Simulation summary

Task: estimate the r2SCAN result for orthorhombic Li2PdF5 [Cmcm].
Answer: ΔEf -2.3 eV/atom

Q: What does r2SCAN give for tetragonal Nb3B2 [P4/mbm]?
A: The ΔEf is -0.7 eV/atom.

Task: estimate the r2SCAN result for cubic Fr2PdH6 [Fm-3m].
Answer: ΔEf -0.3 eV/atom

Q: What does r2SCAN give for hexagonal Ce2Ni7?
A: The ΔEf is -0.3 eV/atom.

Q: What does r2SCAN+rVV10 give for orthorhombic Cs2KTlBi2 [Ibam]?
A: The ΔEf is -0.5 eV/atom.

Q: What does r2SCAN give for LaAgAsF [P4/nmm]?
A: The ΔEf is -2.1 eV/atom.

Task: estimate the r2SCAN result for YAgGa [P-62m].
Answer: ΔEf -0.5 eV/atom

Task: estimate the r2SCAN+rVV10 result for orthorhombic Ag2MnSnTe4 [Pmn21].
Answer: ΔEf -0.2 eV/atom

Q: What does r2SCAN give for monoclinic Sr2ErNpN4 [P2/m]?
A: The ΔEf is -1.5 eV/atom.

Task: estimate the r2SCAN result for Cu3SnS4 [I-42m].
Answer: ΔEf -0.4 eV/atom

Task: estimate the r2SCAN result for tetragonal Ba2AuIn3Ga4 [P-4m2].
Answer: ΔEf -0.5 eV/atom

Q: What does r2SCAN+rVV10 give for monoclinic Bi(HF)(BF4)2F [P21/m]?
A: The ΔEf is -2.8 eV/atom.

Task: estimate the r2SCAN+U+rVV10 result for tetragonal K3MnBr5 [I4/mcm].
Answer: ΔEf -1.7 eV/atom

Task: estimate the r2SCAN+U result for rhombohedral Na3Co3MnO8 [R-3m].
Answer: ΔEf -1.6 eV/atom

Q: What does r2SCAN+rVV10 give for tetragonal In2TeSe [P4mm]?
A: The ΔEf is -0.5 eV/atom.

Q: What does r2SCAN+rVV10 give for C16H28N2O10PtS4 [P-1]?
A: The ΔEf is -0.5 eV/atom.